DFT results

According to r²SCAN, Ni3Ba3As4 [P2/m, monoclinic] has a net magnetic moment μ of 0.00 μB per atom.
At the r²SCAN level, zinc aluminum selenide [C2/m, monoclinic] shows a modulus of rigidity of 24 GPa and an E-modulus of 65 GPa.